Computed values

Calculations on trigonal Ti4S3Se4Te in No. 156 with rev-vdW-DF2 yield a V/N of 21 Å^3/atom.

With PET-OMat-S (machine-learned potential), we obtain for orthorhombic TaOS in No. 65 a V/N of 16 Å^3/atom.